{"formula": "monoclinic HfO2", "sg": "P21/c", "case": "P on Hf's site, net spin 0 μB at charge +1 and 1 μB at charge 0, in a metastable form at charge +1", "xc": "HISS", "remark": "one charge is never the lowest (negative U); the carrier changes its orbital on the way; one vibration describes it poorly; the host also self-traps holes; such barriers missed their lab check, and real ones can be far lower", "classical capture barrier from the configuration-coordinate curves (hole capture at charge 0) [eV]": 0.28}
{"formula": "α-Al2O3", "sg": "R-3c", "case": "P on O's site, net spin 0 μB at charge +1 and 1 μB at charge 0", "xc": "hybrid DFT (HSE06)", "remark": "a lower electronic state was found; such barriers missed their lab check, and real ones can be far lower", "classical capture barrier from the configuration-coordinate curves (electron capture at charge +1) [eV]": 0.33, "Marcus capture barrier (electron capture at charge +1) [eV]": 0.35}
{"formula": "4H-SiC", "sg": "P63mc", "case": "W on Si's site, on the quasi-cubic site of Si, net spin 0 μB at charge +2 and 1 μB at charge +1", "xc": "HISS", "remark": "such barriers missed their lab check, and real ones can be far lower", "classical capture barrier from the configuration-coordinate curves (hole capture at charge +1) [eV]": 0.41, "Marcus capture barrier (hole capture at charge +1) [eV]": 0.41}
{"formula": "bixbyite In2O3", "sg": "Ia-3", "case": "interstitial O, net spin 1 μB at charge +1 and 0 μB at charge 0", "xc": "DFT (r2SCAN)", "remark": "such barriers missed their lab check, and real ones can be far lower", "classical capture barrier from the configuration-coordinate curves (electron capture at charge +1) [eV]": 0.01}
{"formula": "zinc oxide", "case": "Ag at the Zn position (AgZn), N↑ − N↓ equivalent to 1 μB at q = 0 and 0 μB at q = -1", "xc": "HISS", "remark": "such barriers missed their lab check, and real ones can be far lower", "classical capture barrier from the configuration-coordinate curves (electron capture at charge 0) [eV]": 0.28, "Marcus capture barrier (electron capture at charge 0) [eV]": 0.32, "Marcus capture barrier (hole capture at charge -1) [eV]": 0.10}
{"formula": "gallium nitride", "case": "Ir at an interstitial site (Irᵢ), N↑ − N↓ equivalent to 1 μB at q = +2 and 0 μB at q = +1", "xc": "DD-r2SCAN", "remark": "one charge is never the lowest (negative U); such barriers missed their lab check, and real ones can be far lower", "classical capture barrier from the configuration-coordinate curves (electron capture at charge +2) [eV]": 1.24, "Marcus capture barrier (electron capture at charge +2) [eV]": 1.46, "classical capture barrier from the configuration-coordinate curves (hole capture at charge +1) [eV]": 0.20, "Marcus capture barrier (hole capture at charge +1) [eV]": 0.13}
{"formula": "aluminum nitride", "case": "vacancy–Be defect pair (VAl–BeAl), N↑ − N↓ equivalent to 1 μB at q = -1 and 0 μB at q = -2", "xc": "HISS", "remark": "the spin is unsure; may be a broken-symmetry spin state; the pair isn't bound at some charges; from an extrapolated curve; such barriers missed their lab check, and real ones can be far lower", "classical capture barrier from the configuration-coordinate curves (hole capture at charge -2) [eV]": 1.38}
{"formula": "β-silicon nitride", "case": "Si vacancy (VSi), N↑ − N↓ equivalent to 2 μB at q = 0 and 1 μB at q = -1", "xc": "hybrid DFT (HSE06)", "remark": "a real capture probably passes through an excited state; from an extrapolated curve; such barriers missed their lab check, and real ones can be far lower", "classical capture barrier from the configuration-coordinate curves (hole capture at charge -1) [eV]": 0.07}
{"formula": "germanium", "case": "Mn at an interstitial site (Mnᵢ), N↑ − N↓ equivalent to 5 μB at q = +2 and 4 μB at q = +1", "xc": "hybrid DFT (HSE06)", "remark": "from an extrapolated curve; such barriers missed their lab check, and real ones can be far lower", "classical capture barrier from the configuration-coordinate curves (electron capture at charge +2) [eV]": 0.21}
{"formula": "zinc blende Si₀.₅Ge₀.₅", "case": "Rh at the Si position (RhSi), ordered alloy, total magnetic moment 1 μB for q = 0 and 0 μB for q = -1", "xc": "HISS", "remark": "the same atoms are lower as another defect; from an extrapolated curve; such barriers missed their lab check, and real ones can be far lower", "classical capture barrier from the configuration-coordinate curves (electron capture at charge 0) [eV]": 0.07, "classical capture barrier from the configuration-coordinate curves (hole capture at charge -1) [eV]": 1.02}
{"formula": "silicon", "case": "Se–Sb defect pair (SeSi–SbSi), N↑ − N↓ equivalent to 0 μB at q = +1 and 1 μB at q = 0", "xc": "hybrid DFT (HSE06)", "remark": "it has rearranged away from the named sites; from an extrapolated curve; such barriers missed their lab check, and real ones can be far lower", "classical capture barrier from the configuration-coordinate curves (electron capture at charge +1) [eV]": 0.03}
{"formula": "m-zirconia", "case": "Os at the Zr position (OsZr), N↑ − N↓ equivalent to 2 μB at q = 0 and 1 μB at q = -1", "xc": "HISS", "remark": "such barriers missed their lab check, and real ones can be far lower", "classical capture barrier from the configuration-coordinate curves (electron capture at charge 0) [eV]": 0.36, "Marcus capture barrier (electron capture at charge 0) [eV]": 0.33}
{"formula": "beta-gallium oxide", "sg": "C2/m", "case": "O vacancy (VO), at the O site with 3 Ga neighbors (average distance 1.87 Å), spin moment 1 μB in the +1 charge state and 0 μB in the 0 charge state, with the +1 charge state in a metastable structure", "xc": "hybrid DFT (HSE06)", "remark": "one charge is never the lowest (negative U); the host also self-traps holes; such barriers missed their lab check, and real ones can be far lower", "classical capture barrier from the configuration-coordinate curves (hole capture at charge 0) [eV]": 0.16, "Marcus capture barrier (hole capture at charge 0) [eV]": 0.09}
{"formula": "quartz (silica)", "sg": "P3₂21", "case": "H–Hf defect pair (Hᵢ–Hf_Si), spin state with total moment 1 μB for defect charge 0 and 0 μB for defect charge -1, metastable form of the defect at charge -1", "xc": "DD-r2SCAN", "remark": "one charge is never the lowest (negative U); one vibration describes it poorly; such barriers missed their lab check, and real ones can be far lower", "classical capture barrier from the configuration-coordinate curves (electron capture at charge 0) [eV]": 1.02, "Marcus capture barrier (electron capture at charge 0) [eV]": 0.60, "Marcus capture barrier (hole capture at charge -1) [eV]": 1.86}
{"formula": "InGaZnO4", "sg": "P2/m", "case": "vacancy of O, with its cations ordered, on the O site with 1 Ga + 3 In neighbours at a mean 2.15 Å, net spin 0 μB at charge +2 and 1 μB at charge +1, in a metastable form at charge +1", "xc": "DD-r2SCAN", "remark": "one charge is never the lowest (negative U); from an extrapolated curve; such barriers missed their lab check, and real ones can be far lower", "classical capture barrier from the configuration-coordinate curves (electron capture at charge +2) [eV]": 0.02, "Marcus capture barrier (electron capture at charge +2) [eV]": 0.02, "Marcus capture barrier (hole capture at charge +1) [eV]": 1.54}